Computed values

Within CCSD(T)//ωB97X-D3(BJ), the gas-phase reaction e + BF(NH2) → NH2⁺ + BF + 2e (remark: not checked against measurements) is found to have a 0 K thermochemical limit for the reaction of 14.34 eV.
the gas-phase electron-impact dissociative ionization e + GeF(OH) → GeF⁺ + OH + 2e was studied in r²SCAN-D4//ωB97X-D3(BJ) (remark: not checked against measurements), where its 0 K thermochemical limit for the reaction equals 12.19 eV.
Within transition-state theory on r²SCAN+rVV10, the reaction [C6H5S]* + Ru(EtCp)2 → EtCp* + [C6H5S]Ru(EtCp) (Ru(EtCp)2 = bis(ethylcyclopentadienyl)ruthenium) at a full inhibitor layer of benzenethiol (bound by PhSH → C6H5S* + ½ H2; 5.4 per nm²) on clean copper (111) surface (1.48 nm² cell, gas at 10 Pa) (remark: not checked against measurements; a surface atom is drawn up, over an unknown barrier; an inhibitor lifts off the surface, over an unknown barrier; an unconfirmed saddle; with estimated vibrations) is found to have a log10 of the site-normalized net reaction rate in s⁻¹ at 150 °C, with competing channels neglected of -47.7, a log10 of the site-normalized net reaction rate in s⁻¹ at 250 °C, with competing channels neglected of -38.0 and a log10 of the site-normalized net reaction rate in s⁻¹ at 350 °C, with competing channels neglected of -31.4.
Within r²SCAN+rVV10, a monolayer of GeS isostructural with SnS (at -4% biaxial strain, uniform polarization reversal at fixed lattice, s is the path length over all atoms) (remark: not checked against measurements) is found to have an armchair component of the metal polar displacement at path length s = 0.18 Å of 0.49 angstrom, an armchair component of the metal polar displacement at path length s = 0.37 Å of 0.35 angstrom, an armchair component of the metal polar displacement at path length s = 0.56 Å of 0.21 angstrom, an armchair component of the metal polar displacement at path length s = 0.83 Å of 0.04 angstrom and an armchair component of the metal polar displacement at path length s = 1.25 Å of 0.00 angstrom.
Within RPBE-D3//r²SCAN+rVV10, AlMe3 adsorbed on bare rutile GeO2(110) (coverage 0.93 per nm², intact) (remark: not checked against measurements; the gap nearly closes, so it's sensitive to the cell and method; depends on the slab's thickness; at best metastable, as a reacted form is lower in r2SCAN+rVV10) is found to have an adsorption energy referenced to half a gas-phase Al2Me6 dimer of -0.59 eV.
Within ωB97X-D3(BJ), an intermediate complex in the ligand exchange In(CH3)3 + AlI3 → In(CH3)2I + Al(CH3)I2 in the gas phase (singlet, with both the old and the new bonds, off the path) is found to have an aluminum–carbon distance for the bond that the reaction forms of 2.00 angstrom and an aluminum-carbon bond order from Mayer analysis for the bond that the reaction forms of 0.92.
Within PBEsol (partly with r²SCAN force constants) + T-matrix and Boltzmann transport, the Li interstitial in monoclinic hafnium oxide (charge +1, no free-carrier scattering, 1e20 defects/cm³) (remark: the same calculation in r2SCAN missed its lab check on dopants that give free carriers; the defect's scattering is probably a little low; the host's anharmonic force constants fit less well than usual) is found to have an average phonon-defect scattering rate at 1.5 THz due to force-constant changes only of 0.93 ns⁻¹, an average phonon-defect scattering rate at 2 THz due to force-constant changes only of 3.0 ns⁻¹, an average phonon-defect scattering rate at 3 THz due to force-constant changes only of 25 ns⁻¹, an average phonon-defect scattering rate at 4 THz due to force-constant changes only of 33 ns⁻¹, an average phonon-defect scattering rate at 6 THz due to force-constant changes only of 58 ns⁻¹ and an average phonon-defect scattering rate at 8 THz due to force-constant changes only of 73 ns⁻¹.
Within transition-state theory on optB88-vdW//r²SCAN+rVV10, tricarbonyl(trimethylenemethane)ruthenium adsorbed on a full inhibitor layer of butylphosphonic acid (bound by BuPO3H2 + OH* → PC4H10O3* + H2O; 0.7 per nm²) on methylated a-SiO2 slab modeling SiOCH, bearing 2.8 Si-CH3 groups and 1.4 OH groups per nm² (1.45 nm² cell, gas at 10 Pa) (remark: not checked against measurements; one patch of a glass that a learned potential made; the slab may have a lower form; with estimated vibrations) is found to have a log10(equilibrium coverage) of the molecularly adsorbed species at 250 °C, as a fraction of sites and with reactions neglected of -7.0.